{"formula": "CaPbCdF6", "sg": "P-3m1", "xc": "r2SCAN+rVV10", "cell volume per atom [Å³/atom]": 14.3}